crystal & space group & method & atomic volume [A^3/atom] \\
\hline
tetragonal CaPt$_2$GaSn & No. 129 & PBEsol & 20.0 \\